{"formula": "TS1 along the water-only, solution-phase Si-Si bond-cleavage path of Si(SiH3)(OH)2-SiH3, a Si cluster model", "case": "2 further explicit waters, in pure water, direct path with no adduct; at this point: Si-O forms and Si-Si breaks", "xc": "ωB97M-V/SMD//B3LYP-D4", "Si-Si Wiberg bond order (bond to the leaving group)": 0.10, "intrinsic atomic orbital charge on the central Si [e]": 1.51, "intrinsic atomic orbital charge on the leaving Si [e]": -0.29, "Si-O Wiberg bond order (forming bond)": 0.59}
{"formula": "first intermediate in the aqueous cleavage of the Si-Si bond of Si(OH)3-Si(OH)3 (a cluster model of silicon) by HF2⁻", "case": "3 further explicit waters, etchant at 1 mol/L, associative path; at this point: adduct", "xc": "ωB97M-V/SMD//B3LYP-D4", "Si-Si Wiberg bond order (bond to the leaving group)": 0.79, "intrinsic atomic orbital charge on the central Si [e]": 1.44, "intrinsic atomic orbital charge on the leaving Si [e]": 1.44, "Si-F Wiberg bond order (new bond)": 0.36}
{"formula": "intermediate in the aqueous oxidation of the Si-Si bond of SiF3-SiH2PH2 (a cluster model of phosphorus-doped silicon) by HO2⁻", "case": "3 further explicit waters, etchant at 1 mol/L, multistep oxidation; at this point: adduct", "xc": "ωB97M-V/SMD//B3LYP-D4", "Si-Si Wiberg bond order (bond to the leaving group)": 0.84, "intrinsic atomic orbital charge on the central Si [e]": 1.65, "intrinsic atomic orbital charge on the leaving Si [e]": 0.27, "Si-O Wiberg bond order (new bond)": 0.55}
{"formula": "first transition state in the aqueous cleavage of the Si-Si bond of SiHF-Si on an edge of a ten-atom cage cut from silicon and capped with H, as on a (100) face (a cluster model of silicon) by water (helped by H3PO4)", "case": "3 further explicit waters, etchant at 1 mol/L, associative path; at this point: Si-O forms and H transfer", "xc": "ωB97M-V/SMD//B3LYP-D4", "Si-Si Wiberg bond order (bond to the leaving group)": 0.90, "intrinsic atomic orbital charge on the central Si [e]": 0.82, "intrinsic atomic orbital charge on the leaving Si [e]": -0.01, "Si-O Wiberg bond order (forming bond)": 0.41}
{"formula": "second transition state in the aqueous cleavage of the Si-Si bond of SiH3-SiH3 (a cluster model of silicon) by HF2⁻", "case": "no further explicit waters, etchant at 1 mol/L, associative path; at this point: Si-Si breaks and H transfer", "xc": "ωB97M-V/SMD//B3LYP-D4", "Si-Si Wiberg bond order (bond to the leaving group)": 0.70, "intrinsic atomic orbital charge on the central Si [e]": 0.77, "intrinsic atomic orbital charge on the leaving Si [e]": 0.06}
{"formula": "first transition state in the aqueous cleavage of the Si-Si bond of SiH(OH)2-SiH3 (a cluster model of silicon) by water (helped by NH3)", "case": "3 further explicit waters, etchant at 1 mol/L, associative path; at this point: Si-O forms", "xc": "ωB97M-V/SMD//B3LYP-D4", "Si-Si Wiberg bond order (bond to the leaving group)": 0.93, "intrinsic atomic orbital charge on the central Si [e]": 1.21, "intrinsic atomic orbital charge on the leaving Si [e]": 0.33, "Si-O Wiberg bond order (forming bond)": 0.18}
{"formula": "intermediate in the aqueous cleavage of the Si-Si bond of SiF-Si at a corner of a ten-atom cage cut from silicon and capped with H, as on a (111) face (a cluster model of silicon) by water (helped by H3PO4)", "case": "3 further explicit waters, etchant at 1 mol/L, associative path; at this point: adduct", "xc": "ωB97M-V/SMD//B3LYP-D4", "Si-Si Wiberg bond order (bond to the leaving group)": 0.80, "intrinsic atomic orbital charge on the central Si [e]": 0.75, "intrinsic atomic orbital charge on the leaving Si [e]": 0.03, "Si-O Wiberg bond order (new bond)": 0.54}
{"formula": "the second transition state in the aqueous cleavage of the Si-Si bond of SiF3-SiH2CH3 (a cluster model of carbon-doped silicon) by HF", "case": "3 further explicit waters, etchant at 1 mol/L, associative path; at this point: Si-Si breaks and 2 H transfers", "xc": "ωB97M-V/SMD//B3LYP-D4", "Si-Si Wiberg bond order (bond to the leaving group)": 0.46, "intrinsic atomic orbital charge on the central Si [e]": 1.83, "intrinsic atomic orbital charge on the leaving Si [e]": 0.69}
{"formula": "the intermediate in the aqueous cleavage of the Si-Si bond of Si(SiH3)3-SiH3 (a cluster model of silicon) by F⁻ with NH4⁺", "case": "3 further explicit waters, etchant at 1 mol/L, its parts already together, direct path with no adduct; at this point: with the bond broken and a new group on the center", "xc": "ωB97M-V/SMD//B3LYP-D4", "Si-Si Wiberg bond order (bond to the leaving group)": 0.07, "intrinsic atomic orbital charge on the central Si [e]": 0.47, "intrinsic atomic orbital charge on the leaving Si [e]": -0.20, "Si-F Wiberg bond order (new bond)": 0.51}
{"formula": "first transition state in the aqueous cleavage of the Si-Si bond of SiF3-SiH2CH3 (a cluster model of carbon-doped silicon) by water", "case": "3 further explicit waters, in pure water, associative path; at this point: Si-O forms", "xc": "ωB97M-V/SMD//B3LYP-D4", "Si-Si Wiberg bond order (bond to the leaving group)": 0.91, "intrinsic atomic orbital charge on the central Si [e]": 1.62, "intrinsic atomic orbital charge on the leaving Si [e]": 0.57, "Si-O Wiberg bond order (forming bond)": 0.23}
{"formula": "first intermediate in the aqueous cleavage of the Si-Si bond of SiH3-SiH3 (a cluster model of silicon) by OH⁻", "case": "2 further explicit waters, etchant at 1 mol/L, associative path; at this point: adduct", "xc": "ωB97M-V/SMD//B3LYP-D4", "Si-Si Wiberg bond order (bond to the leaving group)": 0.96, "intrinsic atomic orbital charge on the central Si [e]": 0.54, "intrinsic atomic orbital charge on the leaving Si [e]": 0.31, "Si-O Wiberg bond order (new bond)": 0.35}
{"formula": "fourth transition state in the aqueous oxidation of the Si-Si bond of SiF3-SiH2SiH3 (a cluster model of silicon) by HO2⁻", "case": "3 further explicit waters, etchant at 1 mol/L, multistep oxidation; at this point: 2 Si-O bonds form, Si-Si breaks, O-O breaks and H transfer", "xc": "ωB97M-V/SMD//B3LYP-D4", "Si-Si Wiberg bond order (bond to the leaving group)": 0.63, "intrinsic atomic orbital charge on the central Si [e]": 1.78, "intrinsic atomic orbital charge on the leaving Si [e]": 0.12}
{"formula": "the intermediate in the aqueous oxidation of the Si-Si bond of SiH2-Si on an edge of a ten-atom cage cut from silicon and capped with H, as on a (100) face (a cluster model of silicon) by ClO⁻", "case": "3 further explicit waters, etchant at 1 mol/L, multistep oxidation; at this point: adduct", "xc": "ωB97M-V/SMD//B3LYP-D4", "Si-Si Wiberg bond order (bond to the leaving group)": 0.92, "intrinsic atomic orbital charge on the central Si [e]": 0.48, "intrinsic atomic orbital charge on the leaving Si [e]": -0.01, "Si-O Wiberg bond order (new bond)": 0.31}
{"formula": "the second transition state in the aqueous cleavage of the Si-Si bond of SiF3-SiF3 (a cluster model of silicon) by F⁻", "case": "3 further explicit waters, etchant at 1 mol/L, associative path; at this point: Si-F forms and 3 H transfers", "xc": "ωB97M-V/SMD//B3LYP-D4", "Si-Si Wiberg bond order (bond to the leaving group)": 0.78, "intrinsic atomic orbital charge on the central Si [e]": 1.62, "intrinsic atomic orbital charge on the leaving Si [e]": 1.51, "Si-F Wiberg bond order (forming bond)": 0.17}
{"formula": "intermediate in the aqueous cleavage of the Si-Si bond of SiH2(SiH3)-SiH3 (a cluster model of silicon) by HF", "case": "6 further explicit waters, etchant at 1 mol/L, associative path; at this point: adduct", "xc": "ωB97M-V/SMD//B3LYP-D4", "Si-Si Wiberg bond order (bond to the leaving group)": 0.82, "intrinsic atomic orbital charge on the central Si [e]": 0.52, "intrinsic atomic orbital charge on the leaving Si [e]": 0.20, "Si-F Wiberg bond order (new bond)": 0.28}
{"formula": "transition state in the aqueous oxidation of the Si-Si bond of SiH2-SiH2 in the ring SiH2(SiH2)5 (a cluster model of amorphous silicon) by peracetic acid", "case": "3 further explicit waters, etchant at 1 mol/L, one-step oxidation; at this point: 2 Si-O bonds form, Si-Si breaks, O-O breaks and 4 H transfers", "xc": "ωB97M-V/SMD//B3LYP-D4", "Si-Si Wiberg bond order (bond to the leaving group)": 0.77, "intrinsic atomic orbital charge on the central Si [e]": 0.55, "intrinsic atomic orbital charge on the leaving Si [e]": 0.17, "Si-O Wiberg bond order (forming bond)": 0.43}